Crystal & Space group & Case & Functional & Remark & Result & observed \\
\hline
P2Sn3 & Pn-3m & on the lattice of Zn3P2 & DFT-LDA & doubtful & density of electronic states g(E) within roughly 0.2 eV on either side of the Fermi level 0.335 states/eV per atom & - \\
BiRuFe2O6 & R3 & +1.8% shear strain between [0001] and [1-100] & DFT (PBE) & - & density of electronic states g(E) within roughly 0.2 eV on either side of the Fermi level 0.524 states/eV per atom; spin polarization near the Fermi level -86.57 %; max. atomic spin moment ms 3.629 μ_B; total energy per atom referenced to zero strain -0.083 meV/atom; shear stress 0.349 GPa & - \\
Hf2N5NbTi2 & R3m & +0.5% biaxial strain in the (0001) plane & DFT (PBE) & - & density of electronic states g(E) within roughly 0.2 eV on either side of the Fermi level 0.373 states/eV per atom; total energy per atom referenced to zero strain 0.726 meV/atom; average in-plane stress (tensile positive) 2.231 GPa & - \\
Cu2In2Bi & P3m1 & - & LDA (VWN) & - & density of electronic states g(E) within roughly 0.2 eV on either side of the Fermi level 0.398 states/eV per atom & - \\
lanthanum hexaboride & Pm-3m & on the lattice of CaB6 & DFT (PBEsol) & - & density of electronic states g(E) within roughly 0.2 eV on either side of the Fermi level 0.128 states/eV per atom; Hill shear modulus 135.1 GPa; E_Hill 325.1 GPa; elastic stiffness constant C11 492.4 GPa; elastic stiffness constant C12 27.68 GPa; elastic stiffness constant C44 92.43 GPa & unstrained LaB6 (Pm-3m): Young's modulus = 400 GPa, C11 = 474 GPa (single crystal, 200 K, ultrasonic), C12 = 18.2 GPa (single crystal, 300 K, sound velocity), C44 = 90.1 GPa (single crystal, 300 K, sound velocity) \\
NbO6RuSr2 & I4/m & -4.5% biaxial strain in the (001) plane & DFT (PBE) & - & density of electronic states g(E) within roughly 0.2 eV on either side of the Fermi level 0.286 states/eV per atom; spin polarization near the Fermi level -87.41 %; max. atomic spin moment ms 0.753 μ_B; total energy per atom referenced to zero strain 52.65 meV/atom; average in-plane stress (tensile positive) -14.98 GPa & - \\
MgFeO3 & R-3 & +1% uniaxial strain along [0001] & DFT (PBEsol) & - & density of electronic states g(E) within roughly 0.2 eV on either side of the Fermi level 0.563 states/eV per atom; spin polarization near the Fermi level -100 %; max. atomic spin moment ms 1.586 μ_B; total energy per atom referenced to zero strain 0.621 meV/atom; tension-positive uniaxial stress 2.130 GPa & - \\
AlAsGaN & P3m1 & +4.5% uniaxial strain along [1-100] & rev-vdW-DF2 & - & density of electronic states g(E) within roughly 0.2 eV on either side of the Fermi level 0.120 states/eV per atom; tension-positive uniaxial stress 2.713 GPa & - \\
S4TaW & - & sheet & DFT (PBE) & - & density of electronic states g(E) within roughly 0.2 eV on either side of the Fermi level 0.401 states/eV per atom & - \\
Co2InSb & P21 & - & DFT (PBEsol) & doubtful & density of electronic states g(E) within roughly 0.2 eV on either side of the Fermi level 0.999 states/eV per atom & - \\
B4Co2FePd & Pm & - & revPBE & doubtful & density of electronic states g(E) within roughly 0.2 eV on either side of the Fermi level 0.228 states/eV per atom & - \\
ZrTaNb2N4 & P-6m2 & +3% uniaxial strain along [0001] & DFT (PBEsol) & - & density of electronic states g(E) within roughly 0.2 eV on either side of the Fermi level 0.218 states/eV per atom; total energy per atom referenced to zero strain 16.77 meV/atom; tension-positive uniaxial stress 16.75 GPa & - \\